DFT results

| Compound | Space group | System | Method | Remark | Formation energy [eV] |
|---|---|---|---|---|---|
| ordered WS0.5Te1.5 | #31 | neutral tungsten-site vacancy (next to 6 Te), 24-atom supercell, referenced to the pure elements | r2SCAN+rVV10 | - | 2.39 |
| Ga2B4As3Sb3 | #156 | neutral antimony-site vacancy (site 3 of 3), 36-atom supercell, referenced to the pure elements | GGA-PBEsol | doubtful | 1.83 |
| MgSc2Au4Al | R-3m | neutral Sc vacancy, 32-atom cell, from the pure elements | GGA-PBEsol | - | 2.72 |
| Ir4Ca3Ge4 | #217 | neutral calcium-site vacancy, 33-atom supercell, referenced to the pure elements | SG4 | doubtful: it includes the strain energy of another functional's geometry | 2.86 |
| Cd2SeTe | P-4m2 | neutral Se-on-Te antisite, 32-atom cell, from the pure elements | r²SCAN | - | -0.39 |
| CdPb5S3Se3 | #25 | neutral lithium interstitial, 24-atom supercell, referenced to the pure elements | r2SCAN+rVV10 | doubtful: it includes the strain energy of another functional's geometry | -0.19 |
| Ti5In3 | Cmmm | neutral In vacancy (next to 4 In and 8 Ti), 32-atom cell, In-rich | MACE-MPA-0 (machine-learned potential) | - | 2.02 |
| ScYN2 | #160 | neutral scandium-site vacancy (site 2 of 4), 48-atom supercell, referenced to the pure elements | GGA-PBEsol | doubtful: it relaxed to a cell whose proportions differ from the given one's by over 8% | 9.57 |